First-principles data

According to PBEsol, CaVNiAs2 (No. 119) has a volume of 17.6 Å³ per atom.
According to BEEF-vdW, PdAuIn2 (No. 225) has a density of states within about 0.2 eV of the Fermi level of 0.290 states/eV per atom, a mean Fermi velocity of 9.694 10⁵ m/s, a shear modulus (Hill average) of 8.94 GPa, a Young's modulus (Hill average) of 25.82 GPa, an elastic constant C11 of 82.24 GPa and an elastic constant C12 of 74.42 GPa.
At the PBEsol level, ordered In0.4Al0.6P (No. 119) shows a lowest optical phonon at the zone centre (negative if imaginary) of 58.16 cm⁻¹, a mean electronic relative permittivity of 9.257, a mean lattice thermal conductivity at 300 K of 26.66 W/(m K), a lattice thermal conductivity across the c axis at 300 K of 31.86 W/(m K), a mean lattice thermal conductivity at 300 K with a single isotope of each element of 26.71 W/(m K) and a long-wavelength refractive index (mean over directions) of 3.042.
At the r2SCAN level, HfTiVN3 (No. 44) shows a volume of 10.0 Å³ per atom.
At the HSE12 level, Mn2FeIn (No. 216) (remark: not the ground state) shows a calculated band gap of 0.00 eV.
At the PBEsol level, Ti2MoGa2 (No. 12) shows a lowest optical phonon at the zone centre (negative if imaginary) of 101.3 cm⁻¹, an electron-phonon coupling constant λ of 0.507 and an electrons' mean free path at 300 K of 3.738 nm.
According to PBEsol, Pt5Li (No. 12) has a calculated band gap of 0.00 eV.
At the PBEsol level, CaRhZn (No. 74) shows an energy of formation of -0.46 eV per atom.
According to LDA, Na6OTe2 (No. 225) has a volume of 23.0 Å³ per atom.
At the RPA@r2SCAN level, ZnGa3N4 (No. 215) shows an energy of formation of -0.25 eV per atom.
At the PET-OMat-S (machine-learned potential) level, TiTaGe2 (No. 47) shows an energy of formation of -0.26 eV per atom.
According to PBEsol, Na2PdF3Br (No. 38) has a density of 4.168 g/cm³, a mean distance to the nearest neighbour of 2.146 Å, a lattice constant a of 3.339 Å, a lattice constant b of 9.444 Å, a lattice constant c of 7.309 Å and a mean distance from the Na site to its 6 nearest neighbours of 2.556 Å.
At the rVV10 level, HfSTe (P-3m1) shows a volume of 26.7 Å³ per atom.
At the PBEsol level, InAsO4 (No. 141) (remark: without LO-TO splitting) shows a top optical phonon of 858 cm⁻¹.
At the r2SCAN level, AuNi2In (No. 119) shows an energy of formation of -0.03 eV per atom.
According to r2SCAN, La2Sc3In2N7 (R3m) (on the lattice of Y2Sc3In2N7) has a calculated smallest direct gap of 1.062 eV.
According to PBEsol, Ag2Ga2GeO6 (No. 12) (under an applied pressure of 12 GPa) has a lattice constant a of 4.956 Å, a lattice constant b of 8.597 Å, a lattice constant c of 5.792 Å, a density of 7.061 g/cm³, a mean distance to the nearest neighbour of 1.940 Å and a shortest distance from Ga to its first shell of neighbours of 1.950 Å.
At the HSE06 level, ordered Cd0.25Hg0.75Se0.25Te0.75 (No. 38) shows a calculated smallest direct gap of 0.186 eV.
At the SOGGA level, PuCl3 (No. 176) (remark: doubtful) shows a density of states within about 0.2 eV of the Fermi level of 2.190 states/eV per atom and a spin polarisation near the Fermi level of 100 %.
According to AM05, LaSc2Ga2 (I4/mmm) (remark: without LO-TO splitting) has a top optical phonon of 234 cm⁻¹.
At the PBEsol level, YMnAl2 (No. 63) (remark: without LO-TO splitting) shows a top optical phonon of 358 cm⁻¹.
At the r2SCAN level, CoMo3 (Immm) (+1% uniaxial strain along [001]) shows a density of states within about 0.2 eV of the Fermi level of 0.740 states/eV per atom, a mean Fermi velocity of 4.577 10⁵ m/s, a spin polarisation near the Fermi level of 6.35 % and a largest spin moment on one atom of 1.870 μB.
According to r2SCAN, Si2GeGa (No. 8) has a resistivity at 300 K of 29.8 μΩ cm.
According to PBEsol, CaAgP (No. 194) (remark: doubtful: the gap is so narrow that the bands may be crossed or inverted) has a calculated band gap of 0.10 eV.